DFT results

DD-r²SCANH predicts that ScSi₂NbO₈ in #119 has a computed band gap E_g of 5.23 eV.

r²SCAN predicts that Cu₂In₃ in #164 has a V/N of 19.2 Å^3/atom.

SOGGA gives Au₃NbSe₂Te₂ in #35 an orientationally averaged effective hole mass (harmonic average) of 0.318 m₀.

LDA+U predicts that CsErS₂ in #166 (-2.4% biaxial strain parallel to (0001)) has a largest atomic spin magnetic moment of 2.921 μ_B.